Computed values

melt-quenched amorphous InGaZnO4 (quench rate 270 K/ps), O atom (bonded to 2 In, 1 Ga and 1 Zn; 2.63 Å from the defect) at an O vacancy holding two H (charge +2; as one H on metal and a hydroxyl; the missing O was bonded to 2 In, 1 Ga and 1 Zn; nearest metals Ga at 1.7 Å, Zn at 2.2 Å, In at 2.3 Å, In at 2.3 Å and In at 3.7 Å) by LAK on r²SCAN geometries (remark: such values missed their lab check; a learned potential made the glass) => NQCC C_Q for ¹⁷O 0.65 MHz